{"formula": "w-ZnO with 8.33% Al and 4.17% compensating vacancies on the cation sublattice", "case": "zero stress, single Zn42Al4O48 SQS, lowest-energy unconstrained switching path found, 48 f.u. reversed", "xc": "HSE06 on r2SCAN+rVV10 geometries", "calculated band gap (at the transition state) [eV]": 2.55}
{"formula": "InGaZnO4 (R3m) with Pb on 25% of the Zn sites (3.1×10²¹ cm⁻³)", "case": "crystal with Ga and Zn in separate layers, periodic array of neutral dopants, at the undoped r2SCAN lattice, site symmetry m, no spin-orbit coupling", "xc": "LAK on r2SCAN geometries", "remark": "not checked against measurements; the host is distorted throughout the cell; the conduction band edge is ill-defined", "doping-induced shift of the lowest level of the split conduction band edge [eV]": -1.458, "Bloch spectral weight of the lowest-lying level of the split CB edge [%]": 50, "conduction band edge shift ΔE_c on doping (second-lowest split level) [eV]": 0.994, "Bloch spectral weight of the next-to-lowest level of the split CB edge [%]": 47}
{"formula": "surface reaction N2H4* → NH2NH* + H* on the (111) face of rhodium at an initial methylcyclopentadienyl (MeCp) coverage of 1.9 nm⁻²", "case": "simulation cell of 1.57 nm² in the surface plane", "xc": "harmonic transition-state theory on rev-vdW-DF2", "remark": "this method missed its lab check on clean surfaces' barriers; any barrier to entering the layer is left out", "log10 of the probability of reaction per impinging gas molecule at 300 °C, provided the layer does not block it": -0.1}
{"formula": "O dangling bond (backed by one Hf) with Cl in place of the O near the interface of amorphous HfO2 on monolayer WS2", "case": "2.0 angstroms inside the HfO2 (amorphous) from interface 1", "xc": "HISS", "remark": "one site in one model; shallow levels aren't counted", "charge state stable throughout the bandgap of single-layer WS2 [e]": 0.00}